DFT results

BLYP run on PbGe3 [P-4m2] finished: calculated band gap = 0.00 eV
r2SCAN meta-GGA run on Cu3PtRh3 [R3m, No. 160] (remark: doubtful: it includes the strain energy of another functional's geometry) finished: enthalpy of formation = 0.04 eV/atom
v2-sregTM run on Rh7Ni2 [P-31m] finished: net magnetic moment μ = 0.31 Bohr magnetons per atom
r2SCAN meta-GGA run on Pb5SnTe7Zn [R3m, No. 160] finished: calculated band gap = 0.43 eV
HSE06 hybrid DFT run on PdPtFeTe6 [P312] finished: calculated band gap = 0.00 eV
r2SCAN meta-GGA run on IrLu2Ru [Fm-3m, No. 225], on the lattice of Sc2RuIr finished: K0 = 237 GPa
rVV10 run on C18H4Cl4As4S4 [P-1, No. 2], +3% uniaxial strain along [001], other dimensions held finished: energy difference ΔE with respect to the unstrained lattice = 2.660 meV/atom, applied uniaxial stress (σ > 0 for tension) = 1.623 GPa
r2SCAN meta-GGA run on C4HfTi5 [P3m1, No. 156], at 4 GPa finished: volume per atom = 12.4 Å3/atom
HSE12s run on Ta3Ag [Cmmm], at 8 GPa finished: K0 = 203 GPa
r2SCAN meta-GGA run on FeNb2Ta3 [Cmmm, No. 65], spins alternating (001) planes finished: net magnetic moment μ = 0.00 Bohr magnetons per atom
r2SCAN meta-GGA run on Sr4Mg5La [P4/mmm] finished: volume per atom = 35.7 Å3/atom
DFT (PBEsol) run on BeSe4TeZn4 [R3m, No. 160] finished: volume per atom = 22.3 Å3/atom
DFT (PBEsol) run on ClHoO4Sb2 [P4/mmm, No. 123] finished: calculated density = 6.934 g/cm3, average nearest-neighbor distance ⟨dNN⟩ = 2.313 Å, unit-cell edge length a = 3.755 Å, unit-cell parameter c = 8.626 Å, average distance from the Sb site to its 4 nearest neighbors = 2.154 Å
r2SCAN meta-GGA run on GaInTa4 [C2/m, No. 12], -1% biaxial strain in the (001) plane finished: volume per atom = 17.9 Å3/atom
AFQMC run on CO2 [P6222, No. 180] finished: cohesive energy = 4.955 eV/atom
PET-MAD-S 1.6 (machine-learned potential) run on BeTl2GeTe4 [Fmm2] finished: enthalpy of formation = -0.30 eV/atom